Calculated properties

| Crystal | Case | Theory | Remark | Result |
|---|---|---|---|---|
| *SiF$_3$I → *SiF$_2$I + *F on NiSi$_2$(111) (Si-terminated) | - | harmonic transition-state theory on r²SCAN+rVV10//rev-vdW-DF2 | the same calculation in rev-vdW-DF2 missed its lab check on barriers; the path may rise further; only an estimate, as no saddle converged | base-10 logarithm of the forward reaction rate constant in s⁻¹ at 200 °C 6.4; base-10 logarithm of the forward reaction rate constant in s⁻¹ at 300 °C 7.4; base-10 logarithm of the forward reaction rate constant in s⁻¹ at 400 °C 8.1; log10 of the site-normalized backward rate constant in s⁻¹ at unit coverages, 300 °C 0.5; common logarithm of the reaction probability per molecule striking the surface from the gas at 300 °C -6.0 |
| CH$_3$C(CH)NC(CH$_3$)N* fragmentation step giving CH$_3$C(CH)N* + CH$_3$CN* on a NiAl(110) slab with an Al/Ni mixed termination | - | harmonic transition-state theory on r²SCAN+rVV10//rev-vdW-DF2 | the same calculation in rev-vdW-DF2 missed its lab check on barriers | base-10 logarithm of the forward reaction rate constant in s⁻¹ at 200 °C -0.5; base-10 logarithm of the forward reaction rate constant in s⁻¹ at 300 °C 2.0; base-10 logarithm of the forward reaction rate constant in s⁻¹ at 400 °C 3.7; log10 of the site-normalized backward rate constant in s⁻¹ at unit coverages, 300 °C 2.1 |
| loss of one H atom from adsorbed NH$_3$ to the Ru(10$\bar{1}$5) surface, leaving NH$_2$* and H*, at an oxygen precoverage of 8.9 atoms per nm² | surface cell area 1.35 nm² | harmonic transition-state theory on optB88-vdW//rev-vdW-DF2 | the same calculation in rev-vdW-DF2 missed its lab check on clean surfaces' barriers; the layer rearranges into a higher form than its reference, and a lower one may exist; the barrier may be too high, as the path starts above the reactants' lowest state; the search may have missed a lower arrangement of the layer | base-10 logarithm of the forward reaction rate constant in s⁻¹ at 200 °C -3.6; base-10 logarithm of the forward reaction rate constant in s⁻¹ at 300 °C -0.7; base-10 logarithm of the forward reaction rate constant in s⁻¹ at 400 °C 1.4; log10 of the site-normalized backward rate constant in s⁻¹ at unit coverages, 300 °C 3.8 |
| *SiHBr$_3$ → *SiHBr$_2$ + *Br on NbSi$_2$(10$\bar{1}$2) (Si-terminated) | - | harmonic transition-state theory on RPBE//rev-vdW-DF2 | a lower path, on which other bonds change too, may exist; further bonds break past the saddle; the reactant is unbound in this method, so this means little | base-10 logarithm of the forward reaction rate constant in s⁻¹ at 200 °C 8.1; base-10 logarithm of the forward reaction rate constant in s⁻¹ at 300 °C 8.9; base-10 logarithm of the forward reaction rate constant in s⁻¹ at 400 °C 9.4 |
| surface reaction CH$_3$C(O)O_ads → CH$_3$CO_ads + O_ads on single-crystal Ir(211) | - | harmonic transition-state theory on r²SCAN+rVV10//rev-vdW-DF2 | the same calculation in rev-vdW-DF2 missed its lab check on barriers | base-10 logarithm of the forward reaction rate constant in s⁻¹ at 200 °C -1.7; base-10 logarithm of the forward reaction rate constant in s⁻¹ at 300 °C 0.7; base-10 logarithm of the forward reaction rate constant in s⁻¹ at 400 °C 2.3; log10 of the site-normalized backward rate constant in s⁻¹ at unit coverages, 300 °C -0.3 |
| surface reaction Al(N(CH$_3$)$_2$)3(ads) + TiBr$_4$(ads) → Al(N(CH$_3$)$_2$)3Br(ads) + TiBr$_3$(ads) on Al-terminated γ-TiAl(110) | - | harmonic transition-state theory on optB88-vdW//rev-vdW-DF2 | the same calculation in rev-vdW-DF2 missed its lab check on barriers; the program warned about an electronic state | log10(k$_f$/s⁻¹) at 200 °C, per site at unit coverages 3.7; log10(k$_f$/s⁻¹) at 300 °C, per site at unit coverages 5.3; log10(k$_f$/s⁻¹) at 400 °C, per site at unit coverages 6.5; log10 of the site-normalized backward rate constant in s⁻¹ at unit coverages, 300 °C 7.8 |
| CH$_3$NCH$_2$(ads) → CH$_3$NCH(ads) + H(ads) on Si-terminated C54-phase TiSi$_2$(111) | - | harmonic transition-state theory on RPBE//rev-vdW-DF2 | - | base-10 logarithm of the forward reaction rate constant in s⁻¹ at 200 °C 3.9; base-10 logarithm of the forward reaction rate constant in s⁻¹ at 300 °C 5.5; base-10 logarithm of the forward reaction rate constant in s⁻¹ at 400 °C 6.6; log10 of the site-normalized backward rate constant in s⁻¹ at unit coverages, 300 °C 6.8; common logarithm of the reaction probability per molecule striking the surface from the gas at 300 °C -6.6 |
| the reaction SiFCH3* → SiCH3* + F* on Ni-terminated δ-Ni2Si(100) (axes b < a < c) | - | harmonic transition-state theory on r²SCAN+rVV10//rev-vdW-DF2 | the same calculation in rev-vdW-DF2 missed its lab check on barriers | base-10 logarithm of the forward reaction rate constant in s⁻¹ at 200 °C 3.1; base-10 logarithm of the forward reaction rate constant in s⁻¹ at 300 °C 4.9; base-10 logarithm of the forward reaction rate constant in s⁻¹ at 400 °C 6.2; log10 of the site-normalized backward rate constant in s⁻¹ at unit coverages, 300 °C 8.0 |
| step in which adsorbed Al(CH$_3$)$_2$ClI and adsorbed ScI$_2$ react to give adsorbed Al(CH$_3$)ClI and adsorbed Sc(CH$_3$)I$_2$ on Al/Sc-terminated Al$_3$Sc(111) | - | harmonic transition-state theory on r²SCAN+rVV10//rev-vdW-DF2 | the same calculation in rev-vdW-DF2 missed its lab check on barriers; close to its periodic image, so may depend on the cell's size; the barrier may be too low, as DFT didn't follow the whole path; a lower minimum lies just before the saddle; only an estimate, as no saddle converged | log10(k$_f$/s⁻¹) at 200 °C, per site at unit coverages 1.0; log10(k$_f$/s⁻¹) at 300 °C, per site at unit coverages 3.1; log10(k$_f$/s⁻¹) at 400 °C, per site at unit coverages 4.5 |
| HCO* → CH* + O* on the Mo/Si-terminated (110) surface of tetragonal MoSi$_2$ | - | harmonic transition-state theory on RPBE//rev-vdW-DF2 | - | base-10 logarithm of the forward reaction rate constant in s⁻¹ at 200 °C 8.7; base-10 logarithm of the forward reaction rate constant in s⁻¹ at 300 °C 9.5; base-10 logarithm of the forward reaction rate constant in s⁻¹ at 400 °C 10.1; log10 of the site-normalized backward rate constant in s⁻¹ at unit coverages, 300 °C -2.8 |
| breakdown of RhH(CO)$_4$ already adsorbed on rhodium (111) into RhH(CO)$_3$* and CO* | - | harmonic transition-state theory on rev-vdW-DF2 | this method missed its lab check on barriers; a bond is so stretched that an adsorbate may be little more than its pieces; the barrier may be far too high, as the path may not begin at the reactant's lowest pose; it probably has a faster way to split | base-10 logarithm of the forward reaction rate constant in s⁻¹ at 200 °C 8.8; base-10 logarithm of the forward reaction rate constant in s⁻¹ at 300 °C 9.4; base-10 logarithm of the forward reaction rate constant in s⁻¹ at 400 °C 9.9 |
| *SiHBr$_2$ → *SiBr$_2$ + *H on Mo$_3$Si(110) (Si-terminated) | - | harmonic transition-state theory on optB88-vdW//rev-vdW-DF2 | the same calculation in rev-vdW-DF2 missed its lab check on barriers | base-10 logarithm of the forward reaction rate constant in s⁻¹ at 200 °C 8.1; base-10 logarithm of the forward reaction rate constant in s⁻¹ at 300 °C 9.0; base-10 logarithm of the forward reaction rate constant in s⁻¹ at 400 °C 9.6; log10 of the site-normalized backward rate constant in s⁻¹ at unit coverages, 300 °C 11.7 |
| the reaction CHCHO* → HCO* + CH* on Mo(111) | - | harmonic transition-state theory on rev-vdW-DF2 | this method missed its lab check on barriers | base-10 logarithm of the forward reaction rate constant in s⁻¹ at 200 °C 6.0; base-10 logarithm of the forward reaction rate constant in s⁻¹ at 300 °C 7.1; base-10 logarithm of the forward reaction rate constant in s⁻¹ at 400 °C 8.0; log10 of the site-normalized backward rate constant in s⁻¹ at unit coverages, 300 °C 9.0 |
| the reaction W(CH3)* → W(CH2)* + H* on Si-terminated tetragonal WSi2(112) | - | harmonic transition-state theory on r²SCAN+rVV10//rev-vdW-DF2 | the same calculation in rev-vdW-DF2 missed its lab check on barriers; the barrier may be too low, as DFT didn't follow the whole path | base-10 logarithm of the forward reaction rate constant in s⁻¹ at 200 °C 4.5; base-10 logarithm of the forward reaction rate constant in s⁻¹ at 300 °C 5.7; base-10 logarithm of the forward reaction rate constant in s⁻¹ at 400 °C 6.6; log10 of the site-normalized backward rate constant in s⁻¹ at unit coverages, 300 °C 5.6 |
| reaction Co(tmeda)Cl2* + H* → Co(tmeda)Cl* + HCl* on Al/Co-terminated CoAl(110) | tmeda: tetramethylethylenediamine | harmonic transition-state theory on optB88-vdW//rev-vdW-DF2 | the same calculation in rev-vdW-DF2 missed its lab check on barriers; only an estimate, as no saddle converged | log10(k$_f$/s⁻¹) at 200 °C, per site at unit coverages -0.6; log10(k$_f$/s⁻¹) at 300 °C, per site at unit coverages 1.8; log10(k$_f$/s⁻¹) at 400 °C, per site at unit coverages 3.5; log10 of the site-normalized backward rate constant in s⁻¹ at unit coverages, 300 °C 9.7 |
| reaction Ti(CH3CH(CH3)O)(NH)* → Ti(CH3CH(CH3)OH)N* on N/Ti-terminated TiN(100) | - | harmonic transition-state theory on r²SCAN+rVV10//rev-vdW-DF2 | the same calculation in rev-vdW-DF2 missed its lab check on barriers | base-10 logarithm of the forward reaction rate constant in s⁻¹ at 200 °C -12.6; base-10 logarithm of the forward reaction rate constant in s⁻¹ at 300 °C -8.1; base-10 logarithm of the forward reaction rate constant in s⁻¹ at 400 °C -5.0; log10 k$_r$ (s⁻¹) for the reverse reaction at 300 °C 11.1 |
| reaction SiH4* + I* → SiH3* + HI* on Si-terminated ZrSi2(021) (axes c < a < b) | - | harmonic transition-state theory on optB88-vdW//rev-vdW-DF2 | the same calculation in rev-vdW-DF2 missed its lab check on barriers | log10(k$_f$/s⁻¹) at 200 °C, per site at unit coverages -5.0; log10(k$_f$/s⁻¹) at 300 °C, per site at unit coverages -2.1; log10(k$_f$/s⁻¹) at 400 °C, per site at unit coverages 0.0; log10 of the site-normalized backward rate constant in s⁻¹ at unit coverages, 300 °C 3.9 |
| reaction dmbd* → CH3C(CH2)C(CH2)CH2* + H* on Al-terminated RuAl(100) | dmbd: 2,3-dimethylbutadiene | harmonic transition-state theory on RPBE//rev-vdW-DF2 | - | base-10 logarithm of the forward reaction rate constant in s⁻¹ at 200 °C -2.0; base-10 logarithm of the forward reaction rate constant in s⁻¹ at 300 °C 0.5; base-10 logarithm of the forward reaction rate constant in s⁻¹ at 400 °C 2.3; log10 of the site-normalized backward rate constant in s⁻¹ at unit coverages, 300 °C 3.1; common logarithm of the reaction probability per molecule striking the surface from the gas at 300 °C -9.9 |
| elementary step NH$_2$* + O* → NH* + OH* on W(110) | - | harmonic transition-state theory on rev-vdW-DF2 | this method missed its lab check on barriers | log10(k$_f$/s⁻¹) at 200 °C, per site at unit coverages 2.6; log10(k$_f$/s⁻¹) at 300 °C, per site at unit coverages 4.4; log10(k$_f$/s⁻¹) at 400 °C, per site at unit coverages 5.7; log10 of the site-normalized backward rate constant in s⁻¹ at unit coverages, 300 °C 6.6 |
| the reaction CNH* → CN* + H* on Co(0001) | - | harmonic transition-state theory on rev-vdW-DF2 | this method missed its lab check on barriers | base-10 logarithm of the forward reaction rate constant in s⁻¹ at 200 °C 6.1; base-10 logarithm of the forward reaction rate constant in s⁻¹ at 300 °C 7.2; base-10 logarithm of the forward reaction rate constant in s⁻¹ at 400 °C 8.0; log10 of the site-normalized backward rate constant in s⁻¹ at unit coverages, 300 °C 3.8 |
| reaction SiCH3* → CH3* + Si* on Si-terminated IrSi(011) (axes b < a < c) | - | harmonic transition-state theory on r²SCAN+rVV10//rev-vdW-DF2 | the same calculation in rev-vdW-DF2 missed its lab check on barriers | base-10 logarithm of the forward reaction rate constant in s⁻¹ at 200 °C -1.1; base-10 logarithm of the forward reaction rate constant in s⁻¹ at 300 °C 1.2; base-10 logarithm of the forward reaction rate constant in s⁻¹ at 400 °C 2.9; log10 of the site-normalized backward rate constant in s⁻¹ at unit coverages, 300 °C 0.4 |
| breakdown of CH$_3$N(CH$_2$)CH$_2$C(CH$_2$)O already adsorbed on copper (111) into CH$_2$C(CH$_2$)O* and CH$_3$NCH$_2$* | - | harmonic transition-state theory on rev-vdW-DF2 | this method missed its lab check on barriers | base-10 logarithm of the forward reaction rate constant in s⁻¹ at 200 °C 2.4; base-10 logarithm of the forward reaction rate constant in s⁻¹ at 300 °C 4.5; base-10 logarithm of the forward reaction rate constant in s⁻¹ at 400 °C 5.9; log10 of the site-normalized backward rate constant in s⁻¹ at unit coverages, 300 °C 2.2 |
| the reaction CH3NH* → CH3* + NH* on Al-terminated Al3Ti(110) | - | harmonic transition-state theory on rev-vdW-DF2 | this method missed its lab check on barriers | base-10 logarithm of the forward reaction rate constant in s⁻¹ at 200 °C -3.9; base-10 logarithm of the forward reaction rate constant in s⁻¹ at 300 °C -0.8; base-10 logarithm of the forward reaction rate constant in s⁻¹ at 400 °C 1.4; log10 of the site-normalized backward rate constant in s⁻¹ at unit coverages, 300 °C -6.4 |
| splitting of surface-bound MoO$_2$(NH$_3$)Cl into surface-bound MoO$_2$(NH$_2$)Cl and one hydrogen adatom on the (001) face of beta-Mo$_2$N terminated by molybdenum and nitrogen | - | harmonic transition-state theory on rev-vdW-DF2 | this method missed its lab check on barriers | base-10 logarithm of the forward reaction rate constant in s⁻¹ at 200 °C 8.4; base-10 logarithm of the forward reaction rate constant in s⁻¹ at 300 °C 9.0; base-10 logarithm of the forward reaction rate constant in s⁻¹ at 400 °C 9.5; log10 of the site-normalized backward rate constant in s⁻¹ at unit coverages, 300 °C -1.1 |